First-principles data

Task: estimate the PBEsol at r2SCAN's lattice result for the N–H complex (N_O–H_i) in rock-salt MgO (charge +1, Cs but nearly C3v symmetry, local vibrational mode: the highest of 3, mainly a stretch of N-H).
Answer: harmonic vibrational frequency 3183 1/cm

Q: What does HSE06 on r2SCAN geometries give for Cd_Zn at the Zn core of the 30° Shockley partial dislocation in ZnTe (zinc telluride) (#216) (Burgers vector 1/6⟨112⟩, line along ⟨110⟩, glide plane (111), core structure: glide set, unreconstructed, one defect per 17.3 Å of line) (remark: not checked against measurements)?
A: The ground-state charge of the core-segregated defect with EF at the middle of the band gap is 0.00 e and the ground-state charge of the defect in bulk material away from the dislocation, EF at the middle of the band gap is 0.00 e.

Task: estimate the r²SCAN result for N on O's site in amorphous InGaZnO4 (cooled at 270 K/ps) (charge 0, with N bonded to Ga at 1.89 Å, Ga at 1.95 Å, Zn at 2.08 Å, In at 2.32 Å) (remark: a learned potential made the glass).
Answer: Bader charge q_Bader of that N -1.25 e

Task: estimate the r2SCAN+rVV10 result for a single Ag adatom at a type-A step edge (square microfacet) of Rh(111) (remark: the slab's magnetism may be an artefact).
Answer: ΔE(terrace → step foot) -0.696 eV

Q: What does HSE give for the Mg–N complex (MgAl–NO) in θ-Al2O3 (most stable configuration of each charge state) (remark: not checked against measurements)?
A: The relaxation volume ΔV_rel of the 0 charge state is 8.3 Å³, the biaxial strain coefficient of the formation energy, (001) plane, tensile strain positive, charge state q = 0 is -339 meV/% and the strain derivative of the defect formation energy under uniaxial tension along [100], charge state 0 is -157 meV/%.

Q: What does GGA-PBEsol give for a W atom occupying a Ga lattice site (WGa) in hexagonal GaN (q = +1, spin state 2S = 2) (remark: from a small supercell, whose images affect the defect strongly)?
A: The d(W–N) for the 3 closest N atoms is 1.97 angstrom, the W–N stretching force constant for the 3 nearest N neighbors is 14.2 eV/Å², the distance between W and its 4th closest N neighbour is 2.03 angstrom and the W–N stretching force constant for the 4th nearest N atom is 11.8 eV/Å².

Q: What does optB88-vdW//rev-vdW-DF2 give for SiHCl3* dissociation to SiHCl2* and Cl* on the Co/Si-terminated CoSi(100) surface at a preadsorbed Co coverage of 20.5 nm⁻² (simulation cell of 1.17 nm² in the surface plane) (remark: the same calculation in rev-vdW-DF2 missed its lab check on clean surfaces' barriers; it may split as it lands; further bonds break past the saddle)?
A: The forward barrier Ea,fwd, referenced to the adsorbed reactant is 0.24 eV.

Q: What does r2SCAN-D4//ωB97X-D3(BJ) give for an intermediate of the gas-phase ligand exchange BBr3 + AlI3 → BBr2I + AlBrI2 (singlet, with both the old and the new bonds) (remark: not checked against measurements)?
A: The relative enthalpy at 298 K (vs. separated reactants) is -15.6 kJ mol⁻¹.

Q: What does transition-state theory on RPBE//r2SCAN+rVV10 give for the etch step Cl(g) → Cl (on the site's own Si), with the surface's Si-Si and Si-Si (the named bond) parted, and Si-Cl formed (the first reaction of Cl• near the Si-Si back bond of (*Si)2SiCl2; once the site has reacted with 1 Cl2) on Si(111) capped by a monolayer of Cl, one on each topmost Si (lateral cell area of 1.15 nm²) (remark: r2SCAN+rVV10 missed its lab check on barriers; an adsorbed atom starts beneath the surface; another bond may react more easily; includes the strain of a crowded layer; semilocal DFT tends to lower or remove radicals' barriers; without the halogen atom's spin-orbit coupling)?
A: The log10 of the rate per empty site in s⁻¹ for gas-phase reactant at 1 Torr crossing the barrier at 25 °C is -1.7, the log10 of the rate per empty site in s⁻¹ for gas-phase reactant at 1 Torr crossing the barrier at 250 °C is 0.8 and the log10 of the rate per empty site in s⁻¹ for gas-phase reactant at 1 Torr crossing the barrier at 600 °C is 2.2.

Q: What does r²SCAN give for a Ga atom (bonded to 4 O; 3.56 Å from the defect) at an O vacancy (charge +2; the missing O was bonded to 3 In and 1 Ga; nearest metals In at 2.3 Å, In at 2.3 Å, Ga at 2.5 Å, In at 2.9 Å and Ga at 3.6 Å) in In-Ga-O in the amorphous phase (In:Ga at. ratio 1:2) (remark: such values missed their lab check; a learned potential made the glass; includes a lasting rearrangement of the glass)?
A: The ⁷¹Ga quadrupole coupling C_Q (eQV_zz/h) is -21.2 MHz and the quadrupolar asymmetry is 0.70.

Q: What does HSE give for Ni in an interstitial position (Ni_i) in monoclinic HfO2 (#14) (total spin moment of 0 μB in the 0 charge state and 1 μB in the -1 charge state) (remark: one charge is never the lowest (negative U); such energies were too low in their lab check)?
A: The vertical optical ionization energy, electron to the conduction band, initial charge state -1 is 1.47 eV.

Task: estimate the transition-state theory on r2SCAN+rVV10 result for the reaction Si-O + HCl → Si-Cl + H-O of one molecule with one Si-O bond in amorphous SiO2 (low density) (one representative site, d(Si–O) = 1.62 Å, ∠Si–O–Si = 123°, attacked Si bound to 4 O, leaving O to 2 Si) (remark: not checked against measurements; the glass is a bond-switching model; rough, as the saddle's unstable mode wasn't resolved; no tunnelling or back reaction).
Answer: base-10 logarithm of the ZPE-inclusive rate prefactor in s⁻¹ at 25 °C 9.9, log10 of the first-order rate constant in s⁻¹ at 400 °C for a molecule adjacent to the bond -5.7, log10 per-bond rate (s⁻¹, equilibrated with 1 bar of gas, 400 °C) -9.5, base-10 logarithm of the ZPE-inclusive rate prefactor in s⁻¹ at 400 °C 10.5, log10 of the first-order rate constant in s⁻¹ at 900 °C for a molecule adjacent to the bond 1.4 and log10 per-bond rate (s⁻¹, equilibrated with 1 bar of gas, 900 °C) -3.2

Task: estimate the LAK on r2SCAN geometries result for Mo:MgZnO2 (Pmc2₁) at [Mo] = 6.6×10²⁰ cm⁻³, i.e. 3.12% of the Zn sites (ordered alloy, periodic array of neutral dopants, at the undoped r2SCAN lattice, site symmetry 1, no spin-orbit coupling) (remark: not checked against measurements; another form is close in energy, and other methods may prefer it).
Answer: calculated Ē(lowest majority-spin Mo d gap level) − E_VBM 1.53 eV, calculated bottom of the lowest majority-spin Mo d level in the gap (above the valence band edge) 1.43 eV, calculated top of the lowest majority-spin Mo d-derived in-gap level above the valence band maximum 1.63 eV, filling of the lowest majority-spin Mo d level in the forbidden gap 100 % and share on Mo of the lowest majority-spin Mo d level in the gap 77 %

Q: What does r2SCAN on r2SCAN+rVV10 geometries give for a C atom (bonded to F and 2 C; one of 2 alike) of intact adsorbed hexafluorobutadiene on bare, unpassivated (110) GaAs (0.74 nm⁻² coverage) (remark: less sure, as electrons probably drifted into a level that the hole pulls down)?
A: The final-state Bader charge of C, including the core-hole charge is -0.51 e and the adsorbate Bader electron gain in the core-hole state (overstates charge transfer) is 0.38.

Task: estimate the r2SCAN on HSE06 geometries result for the Ga–H complex (Ga_Si–H_i) in zinc-blende Si0.5Ge0.5 (an ordered alloy, charge -1, spin 1/2, about Cs symmetry, nucleus: Ge with 4 Si at 2.39 to 2.40 Å, 5.81 Å from the atom with the most spin) (remark: this charge is never the stable one; probably depends on the cell's size; the isotropic part lacks core polarization).
Answer: ⁷³Ge Fermi contact hyperfine interaction -17.6 MHz and anisotropic ⁷³Ge hyperfine coupling constant b (A∥ = a + 2b) -0.21 MHz

Task: estimate the rev-vdW-DF2 result for one gallium atom incorporated on the titanium sublattice of Ti5Si3 at 5.1 Å below the Si/Ti-terminated (0001) face (remark: this method missed its lab check on pure metals).
Answer: reaction energy of Ga-for-Ti substitution by GaH3 gas, with 3/2 H2(g) and solid Ti as by-products 0.24 eV